Computed values

crystal & space group & system & expt. & theory & remark & result \\
\hline
Rb$_{2}$Al$_{2}$BiAsH$_{2}$ & Pc & superlattice, 2/2 stacking & - & HSE06 & - & mean interatomic distance between bismuth and its 3 nearest neighbouring atoms 2.767 Å; mean interatomic distance between arsenic and its 3 nearest neighbouring atoms 2.490 Å \\
hcp Al & P63/mmc & - & Al (Fm-3m): bulk modulus = 75 GPa (adiabatic) & PET-MAD-S 1.6 (machine-learned potential) & - & bulk modulus 86 GPa \\
ordered Sn$_{0.5}$Ge$_{0.5}$SiC & I-4m2 & superlattice, 1/1 stacking & - & LAK & doubtful: it includes the strain energy of another functional's geometry & E$_{form}$ 0.55 eV per atom \\
TaRuCoAl & F-43m & - & - & MACE-MPA-0 (machine-learned potential) & - & mean atomic volume 14.0 Å^3/atom \\
Nb$_{3}$S & Pm-3n & - & - & PBEsol & - & D(E) averaged from about 0.4 eV below to about 0.4 eV above E$_{F}$ 0.549 states/eV per atom \\
Cs$_{2}$CAs$_{2}$ & C2/m & - & - & HSE06 & - & average nearest-neighbor distance for cesium atoms 3.363 Å \\
ordered LaZn$_{0.5}$Cd$_{0.5}$Si & Imm2 & superlattice, 1/1 stacking & - & PBEsol & - & mean atomic volume 22.9 Å^3/atom \\
La$_{2}$Ir$_{2}$AlGa$_{2}$ & Cm & - & - & r²SCAN & - & E$_{form}$ -0.81 eV per atom \\
ordered Pd$_{3}$Al$_{0.5}$In$_{0.5}$ & R-3m & superlattice, 2/2 stacking & - & PBEsol & - & D(E) averaged from about 0.4 eV below to about 0.4 eV above E$_{F}$ 0.757 states/eV per atom; Voigt–Reuss–Hill shear modulus 52.05 GPa; E$_{Hill}$ 142.6 GPa; Poisson's ratio ν$_{H}$ in the Hill approximation 0.369; longitudinal wave speed c$_{L}$ in a polycrystal 4.816 km/s; polycrystalline transverse sound velocity 2.193 km/s \\
ordered Pd$_{2}$AgAl$_{0.5}$Ga$_{0.5}$ & Pmmm & superlattice, 1/1 stacking & - & SevenNet-l3i5 (machine-learned potential) & - & Voigt–Reuss–Hill shear modulus 33.51 GPa; E$_{Hill}$ 93.20 GPa; Poisson's ratio ν$_{H}$ in the Hill approximation 0.391; longitudinal wave speed c$_{L}$ in a polycrystal 4.399 km/s; polycrystalline transverse sound velocity 1.863 km/s; Debye temperature derived from elastic moduli 249.5 K \\
Li$_{2}$AgAuP$_{4}$ & P1 & superlattice, 1/1 stacking & - & MACE-MPA-0 (machine-learned potential) & - & E$_{form}$ -0.28 eV per atom \\
ZnSnGePAs & P1 & - & - & PBEsol & - & E$_{form}$ -0.04 eV per atom \\
LaAgPb & P6$_{3}$mc & - & - & SevenNet-l3i5 (machine-learned potential) & - & mean atomic volume 28.0 Å^3/atom \\
ordered SrYO$_{2}$I$_{0.5}$Br$_{0.5}$ & P4mm & superlattice, 2/2 stacking & - & HSE06 & - & crystallographic density D$_{x}$ 4.677 g/cc; average distance from each atom to its closest neighbor 2.518 Å; a 4.073 Å; cell length c 26.70 Å; mean interatomic distance between iodine and its 22 nearest neighbouring atoms 3.947 Å; mean interatomic distance between bromine and its 22 nearest neighbouring atoms 3.857 Å \\
Pd2Pt2NiCu3 & P4/mmm & 2 + 2 superlattice & - & LDA & - & calculated band-gap energy 0.00 eV \\
Ni2ZnHgGa2 & Pmmm & 1 + 1 superlattice & - & PET-OMat-S (machine-learned potential) & - & E$_{form}$ -0.15 eV per atom \\